## fluorinated (10-10)-oriented wurtzite ZnO, fluorine areal density 11.9×10¹⁴ cm⁻², reaction Zn(CF3COO)* + F* → Zn vacancy + ZnF(CF3COO)(g) at a top Zn atom (originally bonded to 4 F and 1 O), periodic surface cell, 1.34 nm² in area
HSE06-D3(BJ)//r²SCAN+rVV10 results
remark: not checked against measurements; the surface is metastable, as it has a lower form
energy change on desorption of the etch product: 2.70 eV

## clean a-InGaZnO4 slab, surface Ga atom (bonded to 3 O, and to N of the adsorbate; 1.9 Å below the adsorbate-free surface's top heavy atom) beside intact adsorbed Ta(NMe2)5, coverage 0.86 × 10¹⁴ cm⁻²
HSE06 ΔSCF on r²SCAN+rVV10 geometries results
remark: its lab check passed, but had no case like this; one small patch, and a learned potential made the glass; partly dissociated, with a bond stretched by over 18%; at best metastable, as a reacted form is lower; a bond of the surface opens
gallium 2p3/2 core-electron binding energy shift (ΔCEBE) from the same level in the substrate: -0.22 eV

## the aqueous oxidation of the Ge-Si bond of GeH(SiH3)(OH)-SiH3 (a cluster model of SiGe) by HO2⁻, 3 further explicit waters, etchant at 1 mol/L, multistep oxidation
PBE0-D3(BJ)/SMD//B3LYP-D4 results
remark: this method missed its lab check; the change with temperature is unreliable; ωB97M-V's barriers for Ge and SiGe are far above those from measured etch rates
log10 of the Eyring rate constant per bond (s⁻¹) at 80 °C and 1 M etchant: 7.1

## Si(111) with a monolayer of H (one on each outermost Si atom), etch step (*Si)2Si(OH)2 + H2O(g) → (*Si)Si(OH)3 + *SiH (H2O breaking the Si-Si back bond; once the site has reacted with 1 H2O), simulation box with 1.15 nm² in-plane area
RPBE//r²SCAN+rVV10 results
remark: not checked against measurements
reactant adsorption energy (negative if bound): -0.24 eV
energy change on forming the product from the separated reactants: -0.20 eV
net energy change from non-interacting reactants to product at the preferred site among those tested: -0.27 eV

## zinc-blende GaSb (space group F-43m), interstitial Ta, in the growth that favours it most, with chemical potentials relative to the elements of -0.41 eV for Ta
r²SCAN+rVV10 with HSE06 band edges results
remark: an unsure finite-size correction; a lower state may be missing; the defect may not keep this charge in a larger cell; not checked against measurements
formation energy E_f of the defect with charge +3 for a Fermi level at the top of the valence band: 3.55 eV

## the aqueous cleavage of the Si-N bond of Si(CH3)(OH)2-NHSiH3 (a cluster model of SiCN) by water (helped by H3PO4), 3 further explicit waters, etchant at 1 mol/L, associative path
LC-ωPBE-D3(BJ)/SMD//B3LYP-D4 results
remark: this method missed its lab check
Gibbs free energy of the reactant complex relative to the separated reactants at 25 °C: 10.3 kJ/mol
relative Gibbs energy of TS1 (Si-O formation, 25 °C, separated reactants taken as zero): 44.9 kJ/mol
ΔG of the adduct intermediate with respect to the separate reactants at 25 °C: 32.5 kJ/mol
ΔG(TS2, Si–N cleavage + H transfer) vs. separated reactants at 25 °C: 37.5 kJ/mol
G(product complex) − G(separated reactants) at 25 °C: -18.6 kJ/mol

## Nb5Ga4 (space group P63/mcm), r2SCAN structure
r²SCAN + spin-orbit coupling + Boltzmann transport with a constant mean free path results
remark: the same calculation in r2SCAN missed its lab check; the mean Hall coefficient's sign depends on the scattering that is assumed
295 K ordinary Hall coeff. (low field, B along a, − for electrons, + for holes): 5.96 ×10⁻¹⁰ m³/C
ordinary Hall resistivity per unit field ρH/B at 295 K for weak B along c (negative for electron-like conduction): -6.33 ×10⁻¹⁰ m³/C
direction-averaged ordinary low-field Hall coefficient RH at 295 K (negative for electrons): 1.87 ×10⁻¹⁰ m³/C

## gas-phase reaction WF3 → WF2 + F
ωB97M(2)//PBE0-D3(BJ) results
remark: spin-orbit coupling is treated only roughly; a ground state's spin is unsure
bond dissociation enthalpy (BDE) at 298 K: 516.9 kJ/mol